Simulation summary

Q: What does r2SCAN with HSE06 band edges give for Zr on Y's site in YF3 in P63/m?
A: The (2-/3-) defect level above the top of the valence band is 9.96 eV and the (2-/3-) defect level below the bottom of the conduction band is 0.47 eV.

Task: estimate the r2SCAN with HSE06 band edges result for the V_Ag defect in Ag₂AlBS₄ in I4̄ (2c site at fractional coordinates (0, 0.5, 0.25), growth optimized for forming this defect).
Answer: defect formation energy at the valence band maximum (q = 0) 1.26 eV and defect formation energy at the valence band maximum (q = -1) 1.44 eV

Q: What does r2SCAN give for the (100) surface of calcio-olivine (dicalcium silicate) (Ca-terminated, with 2 O beneath)?
A: The specific surface energy is 1.1 J m⁻².

Q: What does r2SCAN+rVV10 give for anorpiment (arsenic(III) sulfide)?
A: The minimum arsenic–sulfur bond distance d_min is 2.26 angstrom.

Task: estimate the r2SCAN+rVV10 result for the (100) surface of Pb₉O₄Br₁₀ in P4/n (Pb-terminated, with 2 Br beneath, from the bulk band edges).
Answer: IP 6.1 eV

Q: What does r2SCAN with HSE06 band edges give for F on O's site in HfSnSi2O7 in C2 (site 4c at 0.14 0.19 0.26)?
A: The ZPL for capture of a valence-band hole (initial charge state 0) is 2.68 eV, the Franck–Condon shift for hole capture at charge 0 is 1.52 eV, the average phonon energy ⟨ħω⟩ for hole trapping at a defect of charge 0 is 36 meV, the classical barrier height Eb for nonradiative h⁺ capture at q = 0 is 0.22 eV, the photoluminescence peak energy for radiative recombination of a valence-band hole with the defect in charge state 0 is 1.16 eV and the FWHM at room temperature of the luminescence from hole capture by a centre of charge 0 is 0.71 eV.

Q: What does HSE06 give for the (101̄0) surface of KCdZn₂(BO₃)₂F in P3̄1c (terminated by Zn₂F (out of Zn₂B₂O₂F), with 2 O, B₂O₂ (out of Zn₂B₂O₂F) and 2 O beneath, from the bulk band edges)?
A: The IP is 7.2 eV.

Q: What does r2SCAN give for the (010) surface of NiSbF in Pmmn (terminated by a half-occupied layer of NiSbF, with NiSbF beneath)?
A: The specific surface energy is 0.4 J m⁻².

Measurements on ZnSe (F-43m) find a defect level below the conduction band of 26.3 meV (for Al, shallow donor) and a defect level below the conduction band of 25.6 meV, or 0.0256 eV (for Al, donor).
Q: What does HSE06 give for the Al_Zn defect in wurtzite zinc selenide?
A: The (+/0) defect level above the top of the valence band is 2.43 eV and the donor ionization energy (+/0) is 0.02 eV.

Q: What does r2SCAN give for a disordered solid solution of Ti₂.₅Zr₂.₅Si₃ in P6₃/mcm?
A: The mean atomic volume is 17 A^3/atom.

Q: What does r2SCAN give for the (010) surface of intermetallic NdNiAl₄ in Cmcm (terminated by a half-occupied layer of Al, with Al beneath)?
A: The isotropic surface stress f (tensile positive) is 0.0 N/m.

Task: estimate the HSE06 result for the (110) surface of ordered Mg₀.₅Zn₀.₅O in Pna2₁ (ZnO-terminated, with ZnO beneath, from the bulk band edges).
Answer: IP 7.5 eV

Q: What does HSE06 give for In migration by the vacancy mechanism in TiO2 in I41/amd (anatase, on Ti's site, paired with a vacancy of Ti, charge -5) (remark: The guest and the vacancy have formal charges of one sign, so they may repel, and be kept together only by the definition)?
A: The barrier to migration in the [0 1 0] direction is 2.24 eV and the maximum E_saddle among steps that move the dopant is 2.01 eV.

Q: What does r2SCAN give for the (011) surface of BaCuScSe3 in Cmcm (ending in Cu over 2 Se)?
A: The displacement of surface copper atoms away from the middle of the slab is -0.43 angstrom.

Q: What does r2SCAN+rVV10 give for the (102) surface of tellurium tetrafluoride (TeF₄) in P2₁2₁2₁ (terminated by a half-occupied layer of F, with F (out of Te₂F₃), Te (out of Te₂F₃), F, a half-occupied layer of F and F beneath, from the bulk band edges)?
A: The CBM depth below vacuum is 3.9 eV.

Q: What does r2SCAN+rVV10 give for the (110) surface of KAgSe in P4/nmm (ending in half a plane of Ag over KSe, from the bulk band edges)?
A: The IP is 4.1 eV.

Q: What does r2SCAN+rVV10 with HSE06 band edges give for V on Sc's site in ScI3 in R-3 (in the growth that favours it most)?
A: The defect formation energy at the valence band maximum (q = +2) is 1.17 eV, the defect formation energy at the valence band maximum (q = +1) is 0.67 eV, the defect formation energy at the valence band maximum (q = 0) is 0.93 eV and the defect formation energy at the valence band maximum (q = -1) is 2.40 eV.

Task: estimate the r2SCAN+rVV10 with HSE06 band edges result for the V_P defect in K₂Mg₂AsP in P4mm (at the chemical potential limit most favorable to the defect).
Answer: formation energy with the Fermi level at midgap 1.04 eV

Task: estimate the r2SCAN result for the (011) surface of Fe3Ni2 in Immm (ending in Ni over Fe).
Answer: specific surface energy 2.6 J m⁻²

Task: estimate the r2SCAN+rVV10 result for the (100) surface of barium bismuth phosphide Ba₅Bi₂P in C2/c (terminated by a half-occupied layer of Ba, with Ba and Bi beneath).
Answer: isotropic surface stress f (tensile positive) 0.7 N/m

Task: estimate the HSE06 result for the V_Si defect in hafnium silicate (HfSiO₄) in I4₁/amd (remark: v_Si(-4) may not be converged; v_Si can rearrange into a lower defect).
Answer: (-/4-) defect level above the top of the valence band 3.04 eV and (-/4-) defect level below the bottom of the conduction band 4.20 eV

Q: What does r2SCAN with HSE06 band edges give for the Hᵢ defect in norsethite barium magnesium carbonate in R3̄c (at the chemical potential limit most favorable to the defect) (remark: further charges may be stable)?
A: The formation energy with the Fermi level at midgap is 1.61 eV.

Q: What does r2SCAN give for calcium dissolved at low concentration in L12 Ni₃Ge (remark: it replaces Ge; with a chemical potential of -0.98 eV for the replaced atom)?
A: The enthalpy of dissolution of the solute from its elemental form is 1.42 eV.

Task: estimate the r2SCAN+U result for a random alloy of Ni0.25Mn0.75TiO3 in R-3.
Answer: mean separation between nearest-neighbor nickel and oxygen atoms 2.11 angstrom and mean separation between nearest-neighbor manganese and oxygen atoms 2.18 angstrom